One H2 molecule in glassy GeO₂ was studied in r²SCAN on r²SCAN+rVV10 geometries (remark: not checked against measurements; a learned potential made the glass; in some cells one of the path's saddles is unconfirmed, so the barrier may be too low, or the top is approximate, as no saddle converged), where its activation energy for permeation, from the gas phase to the top of the easiest path through the glass (median of 5 cells) equals 0.31 eV and its median migration energy Em of 5 model cells (deepest site to the peak of the lowest-barrier path across the glass) equals 0.36 eV.

Within transition-state theory on r²SCAN+rVV10, the reaction Ga-O + H2 → Ga-H + H-O of one molecule with one Ga-O bond in glassy Ga₂O₃ (bond selected as typical, Ga–O distance 1.87 Å, first shell of 4 O for the attacked Ga and 3 Ga for the leaving O, Ga–O–Ga angles involving the bond 111°, 121°) (remark: not checked against measurements; a learned potential made the glass; other bonds change too; the search is unsure in glasses with a metal; reducing the cations instead may be far more favourable; rough, as the saddle's unstable mode wasn't resolved; no tunnelling or back reaction) is found to have a log10 of the reaction rate constant k in s⁻¹ at 400 °C, starting from the molecular precursor state beside the bond of 3.9, a log₁₀ of the pseudo-first-order rate constant per bond in s⁻¹, in equilibrium with gas at 1 bar and 400 °C of -11.1, a log10 of the reaction rate constant k in s⁻¹ at 900 °C, starting from the molecular precursor state beside the bond of 7.7 and a log₁₀ of the pseudo-first-order rate constant per bond in s⁻¹, in equilibrium with gas at 1 bar and 900 °C of -3.7.

An ordered monolayer of the amine C8H19N (R-NH2 → RNH2*, R = octyl) on clean rutile SnO₂ (110) surface was studied in r²SCAN+rVV10 on rev-vdW-DF2 geometries (remark: not checked against measurements; sensitive to the slab's thickness; a small difference, which magnifies errors; at one density or more, not every molecule is bonded to the surface), where its energy change per molecule added on taking the packing density from 3.11 to 4.66 per nm² (negative if energy is released) equals -0.8 eV.

the reaction HCHO* → CH2* + O* on Ir(111) precovered with 2.5 Me-amd per nm² (1.61 nm² cell, Me-amd: N,N'-dimethylacetamidinate) was studied in rev-vdW-DF2 (remark: this method missed its lab check on clean surfaces' barriers; any barrier to entering the layer is left out), where its transition-state energy referenced to the vapour-phase reactant equals -0.02 eV.

An O atom (bonded to 2 In and 1 Ga; 3.05 Å from the defect) at interstitial H (charge +1; as a hydroxyl; nearest metals In at 2.5 Å, Ga at 2.6 Å, In at 2.6 Å, Ga at 2.8 Å and In at 2.8 Å) in In-Ga-O in the amorphous phase (In:Ga at. ratio 2:1) was studied in DFT (r2SCAN) (remark: such values missed their lab check; a learned potential made the glass), where its NQCC C_Q for ¹⁷O equals 4.79 MHz and its electric field gradient asymmetry parameter equals 0.50.

Within optB88-vdW//rev-vdW-DF2, the reaction Sc(Me-amd)Cp2* + H* → Sc(Me-amd)(Cp)* + CpH* on Sc/Si-terminated ScSi(010) (axes c < a < b) (Me-amd: N,N'-dimethylacetamidinate) (remark: the same calculation in rev-vdW-DF2 missed its lab check; an adsorbate's ring lies on the surface, and has nearly left its metal; the path may rise further; only an estimate, as no saddle converged) is found to have an ETS − EIS, with the reactants adsorbed separately as the initial state of 2.23 eV.

a bilayer of GaSe-type Ga2SSe (S-Ga-Ga-Se from the bottom) on SnS2 in AbC AccA stacking (sites lettered from the bottom, anions in capitals, strained to a common lattice) was studied in rev-vdW-DF2 with spin-orbit coupling (remark: not checked against measurements), where its valence band edge Ev relative to the upper vacuum level (at fractional position 0.21 along the line from Γ to K) equals -5.970 eV, its fraction of the VBM probability density in layer 1 from the bottom equals 11 %, its fraction of the VBM probability density in layer 2 from the bottom equals 89 %, its M-valley conduction band edge Ec relative to the vacuum level on the upper side equals -5.132 eV, its fraction of the CBM state localized on layer 1 from the bottom equals 96 % and its fraction of the CBM state localized on layer 2 from the bottom equals 4 %.

Within hybrid DFT (HSE06), a defect pair of Be at the B position and Be at the B position (BeB–BeB) in h-BN (at the measured lattice, charge 0, spin 1, about C1 symmetry, nucleus: N with 2 B at 1.42 to 1.43 Å and 1 Be at 1.60 Å, 2.54 Å from the atom with the most spin) is found to have an isotropic hyperfine parameter A_iso of ¹⁴N of 9.01 MHz, a dipolar hyperfine coupling T of ¹⁴N (A∥ = A_iso + 2T) of 3.96 MHz, a CQ(¹⁴N) of -1.20 MHz, an asymmetry parameter η of 0.52, a spin density integrated over the atom's Voronoi cell of 0.146 electrons and a PAW-sphere s spin population of the atom of 0.008 electrons.

Within PBEsol on r²SCAN geometries, Li at the Nb position (LiNb) in NbN (niobium nitride) (space group P6̄m2) (remark: not checked against measurements) is found to have a Li impurity formation energy, referenced to bulk Li and bulk Nb of 2.29 eV.

Within binary-encounter-Bethe (BEB) theory on Hartree-Fock orbitals with an ωB97M-V threshold, gaseous AlMe2(iPr-amd) (name: (N,N'-diisopropylacetamidinato)dimethylaluminium) (remark: this method missed its lab check) is found to have a total electron-impact ionization cross section at the peak of 32.6 Å².

Within DFT (r2SCAN), N at the Rh/SiO₂ coincidence phase boundary, (111) plane of Rh against the O-terminated (0001) plane of α-quartz SiO₂ (lowest-energy interstitial position, area per solute 0.81 nm², commensurate at 13:4 surface cells, twist angle of 13.9°, in-plane strains of -1.5% and -1.5% in SiO₂) (remark: not checked against measurements; an idealized interface, with no sites tried inside the SiO2) is found to have a segregation energy with respect to the interstitial solute in bulk Rh (negative if bound) of -1.10 eV.

Within hybrid DFT (HSE06), a defect pair of a vacancy on the Ga sublattice and Zn at the Ga position (VGa–ZnGa) in wurtzite GaN (space group P6₃mc) (overall spin moment 2 μB when the defect charge is 0, 3 μB when it is -1, metastable arrangement when it is 0) (remark: the same atoms are lower as another defect; may be a broken-symmetry spin state; the spin is unsure; the carrier's state changes on the way, so the curve is extrapolated; the carrier changes its orbital on the way; from an extrapolated curve; such barriers missed their lab check, and real ones can be far lower) is found to have an electron capture barrier Eb (classical, CCD, initial charge state q = 0) of 2.09 eV.